Calculated properties

r2SCAN+rVV10 gives the hexagonal Pt2Si3(0001)/cubic GaSb(110) interface a minimum interfacial distance of 2.46 Å and a dipole potential step across the interface of -0.19 eV.

r2SCAN+rVV10 gives the tetragonal Nb5Se4(110)/Ruddlesden-Popper Ba2ZrS4(001) interface a minimum interfacial distance of 2.60 Å and a dipole potential step across the interface of 0.37 eV.

r2SCAN+rVV10 predicts that the cubic LuPd(110)/rhombohedral RbErO2(0001) interface has a minimum interfacial distance of 3.89 Å and a dipole potential step across the interface of 2.02 eV.

r2SCAN+rVV10 predicts that the β-Ta2N(10-10)/perovskite GdScO3(110) interface has a minimum interfacial distance of 1.96 Å and a dipole potential step across the interface of 1.38 eV.